First-principles data

We ran rev-vdW-DF2 on ordered Ta0.5Nb0.5Bi in Pmm2 (-1% biaxial strain parallel to (010)) and found that its energy relative to the unstrained cell is 1.501 meV/atom and its mean in-plane stress, positive in tension is -1.028 GPa.

We ran HISS on Ru2CoCu in R-3m and found that its computed band gap is 0.00 eV.